When C₅H₁₀N₂O₇P₂ in P1̄ (at a pressure of 2 GPa) is calculated with r2SCAN+D4, the theoretical electronic band gap is 5.1 eV.
When SnReSe₄ in C2/m is calculated with DFT-LDA (remark: doubtful: it includes the strain energy of another functional's geometry), the heat of formation is -0.1 eV/atom.
When La₄RuNi₃ in Pmm2 is calculated with DFT (PBEsol), the lowest ω_opt(Γ) (< 0 if imaginary) is 34.11 cm⁻¹.
We ran PET-OMAD-S (machine-learned potential) on Cd4ZnS4Te in Imm2 and found that its mean atomic volume is 25 Å^3/atom.
When VZnGa in P6₃/mmc (at a pressure of 3 GPa) is calculated with r2SCAN meta-GGA (remark: doubtful), the mean atomic volume is 14 Å^3/atom.
We ran mTASK on Ga₃AlSe₂S₂ in P3m1 and found that its average electron effective mass is 0.57 m₀.
When Ir₂Pt₇ in P3̄1m is calculated with r2SCAN meta-GGA, the theoretical electronic band gap is 0.0 eV.
When Nb₃TiSi₂Sn₂ in P3m1 is calculated with DFT (PBEsol), the DOS within ~0.2 eV of E_F is 0.427 states/eV per atom, the Voigt–Reuss–Hill shear modulus is 63.06 GPa, the Young's modulus E in the Hill approximation is 163.2 GPa, the C11 is 175.4 GPa, the C12 is 97.00 GPa and the C13 is 114.4 GPa.
When FeCo₂InN in P4/mmm is calculated with PET-OMat-S (machine-learned potential), the compression modulus is 143 GPa.
When InGa₄PAs₄ in R3m is calculated with PET-OMAD-S (machine-learned potential), the Voigt–Reuss–Hill shear modulus is 33.37 GPa, the Young's modulus E in the Hill approximation is 85.06 GPa, the C11 is 112.9 GPa, the C12 is 39.92 GPa, the C13 is 33.23 GPa and the C33 is 127.6 GPa.
When TiNbMoCu in Pmmm is calculated with DFT (PBEsol), the mean atomic volume is 15 Å^3/atom.
When Sc₈Au₆InGa in C2/m is calculated with r2SCAN meta-GGA, the DOS within ~0.4 eV of E_F is 0.709 states/eV per atom.
When Ru₃OsTe₄Se₄ in C2/m (under uniaxial strain of -0.75% in the [100] direction) is calculated with HSE12s, the theoretical electronic band gap is 0.6 eV.
We ran DFT (PBEsol) on Ti₅Fe in C2/m and found that its density ρ is 5.409 g/cm3, its average nearest-neighbour interatomic distance is 2.558 Å, its a-axis lattice constant is 9.805 Å, its b-axis lattice constant is 2.970 Å, its unit cell dimension c is 6.605 Å and its lattice parameter β (conventional cell) is 109.6 degrees.
We ran HSE06 hybrid DFT on Pd₄Cu₃Sn₂ in C2/m (-2% biaxial strain parallel to (100)) and found that its theoretical electronic band gap is 0.0 eV.
When U2Ni3Al in P63/mmc is calculated with r2SCAN meta-GGA, the DOS within ~0.4 eV of E_F is 1.141 states/eV per atom, the spin polarization near the Fermi level is 14.34 % and the highest spin moment of any atom is 1.281 μ_B.
We ran r2SCAN meta-GGA on KS₃ in C2 and found that its hole effective mass (harmonic mean over directions) is 1.549 m₀.
When Nb₃B₄ in Immm (+4.5% shear deformation between [010] and [100]) is calculated with vdW-DF-cx, the DOS within ~0.2 eV of E_F is 0.297 states/eV per atom.
When rock-salt BaO in Fm-3m is calculated with DFT-LDA, the compression modulus is 85 GPa. When it is measured, the bulk modulus is 72 GPa (rock salt, 280 K, adiabatic, Hill average of single-crystal constants, ultrasonic pulse).
When SrCu₂SiTe₄ in I222 is calculated with r2SCAN+D4, the mean atomic volume is 29 Å^3/atom.
We ran DFT-LDA on Sr₂RhCdN in P4/mmm (uniaxial strain ∥ [001]: +2%, transverse dimensions constant) and found that its theoretical electronic band gap is 0.0 eV.
We ran r2SCAN+rVV10 on C₁₀H₄N₂S₂ in P2₁/c (+1% biaxial strain parallel to (010)) and found that its hole effective mass (harmonic mean over directions) is 2.572 m₀.
When CdHg₂Zn₂S₅ in R3m (at a pressure of 2 GPa) is calculated with r2SCAN meta-GGA, the hole effective mass (harmonic mean over directions) is 0.318 m₀.
When Sc4PSe3 in I4/mmm is calculated with DFT (PBEsol) (remark: without LO-TO splitting), the highest Γ-point phonon frequency is 376 cm⁻¹.